Calculated properties

| compound | symmetry | case | functional | result |
|---|---|---|---|---|
| ZrVO4 | P2/c | neutral Zr-on-V antisite, 24-atom cell | DFT (PBEsol) | density of states within about 0.4 eV of the Fermi energy 0.270 states/eV per atom; spin polarization around the Fermi energy 96.94 %; net spin magnetization integrated over the cell 3 Bohr magnetons; maximum spin magnetic moment on a single atom 0.782 Bohr magnetons |
| orthorhombic Ba2AgGa3 | Fmmm, no. 69 | - | OFR2 | density of states within about 0.4 eV of the Fermi energy 0.691 states/eV per atom |